Calculated properties

compound	symmetry	functional	remark	result
CaY2Cu6	P6/mmm, no. 191	r2SCAN	-	real part of the dielectric function at 633 nm -12; ε2 at 633 nm 9.8
CaRh2GaSi	I4mm, no. 107	r2SCAN	-	mean net atomic charge of Ca from Bader analysis 1.43 e; mean net atomic charge of Rh from Bader analysis -0.99 e; mean net atomic charge of Ga from Bader analysis 0.07 e; mean net atomic charge of Si from Bader analysis 0.47 e
Mn2Co2Ni2InAl	P-4m2, no. 115	r2SCAN	metallic, and in good metals electrons carry most of the heat	Pugh ratio (K/G) 1.75; longitudinal speed of sound 5.96 km s⁻¹; shear wave velocity 3.39 km s⁻¹; average sound velocity 3.77 km s⁻¹; Debye temperature TD 482 K; glass limit of κ_lat 1.3 W/m·K
Ni4PdAlP	P4/mmm, no. 123	r2SCAN	-	R(450 nm) 56 %; R(550 nm) 59 %; R(633 nm) 65 %; R(650 nm) 65 %
V3Sb2	C2/m, no. 12	r2SCAN	-	V 3d contribution to N(EF) in states per eV per V atom 0.65; Sb 5s contribution to N(EF) in states per eV per Sb atom 0.013; Sb 5p contribution to N(EF) in states per eV per Sb atom 0.14
Ba2SrTaO6	P2_1/c, no. 14	r2SCAN	-	Ba 5d contribution to N(EF) in states per eV per Ba atom 0.052; Sr 4d contribution to N(EF) in states per eV per Sr atom 0.033; Ta 5d contribution to N(EF) in states per eV per Ta atom 0.010; O 2p contribution to N(EF) in states per eV per O atom 0.66
Au2HfIn	Fm-3m	r2SCAN	-	bulk modulus B 145 GPa
Ni7GaAs2Te2	I4/mmm, no. 139	r2SCAN	-	spectral width of the indefinite-permittivity range 0.26 eV; average imaginary part of the interband relative permittivity (800–2500 nm) 49
Ni7Ge3	C2/m, no. 12	r2SCAN	-	L* (CIELAB colour) 80; CIELAB a* (+ red, − green) 0.00; b* 8; CIELAB chroma 8
C10H8N2O4	C2/c, no. 15	r2SCAN+rVV10 shifted to the HSE06 gap	-	photon energy hν at the 1 per micron onset of direct absorption 3.70 eV; calculated energy difference ΔE (absorption onset minus band gap) 0.03 eV; photon energy hν at the 10 per micron onset of direct absorption 3.70 eV; absorption coefficient at 589 nm from direct transitions 0.00 per μm; theoretical maximum power conversion efficiency of a 0.5 μm thick solar cell from direct absorption 0.6 %
BaPuO2	R-3m, no. 166	r2SCAN+U	-	formation energy per atom -2.86 eV/atom
Y4AgBiS8	R3m, no. 160	r2SCAN+rVV10	-	electron effective mass for density of states calculations 1.2 m_e; effective conduction band density of states (300 K) 3.1e+19 per cm³; energy separation between the two lowest conduction bands 0.00 eV; hole effective mass 1.0 m_e; valence band DOS mass 2.8 m_e; valence band effective density of states Nv at room temperature 1.2e+20 per cm³
Rb3InNp2S6	C2/m, no. 12	r2SCAN+rVV10	-	formation energy per atom -1.62 eV/atom
Li2CdGeF8	Cmmm, no. 65	HSE06	-	calculated smallest valence-to-conduction band separation at the same k-point 7.19 eV; calculated band gap including spin-orbit coupling 6.39 eV
VPd5Au2	Pbam, no. 55	r2SCAN	-	V-projected spin moment magnitude from a calculation with spin-orbit coupling 1.88 μB; net spin magnetic moment including spin–orbit interaction 2.04 μB per formula unit
C12H24Br8Fe2N24Zn	P-3, no. 147	r2SCAN+rVV10	-	mean Zn Bader volume 9.2 Å³; mean Fe Bader volume 12.4 Å³; mean C Bader volume 8.8 Å³; mean N Bader volume 12.4 Å³; mean H Bader volume 6.1 Å³; mean Br Bader volume 41.6 Å³